Calculated properties

Within TM, FeSi in Pm-3m (-1% biaxial strain in the (110) plane) (remark: doubtful: the average over energy may be far from the value at the Fermi level itself, and can even change the other way) is found to have a mean density of states in a window of roughly ±0.2 eV centred on E<sub>F</sub> of 0.281 states/eV per atom.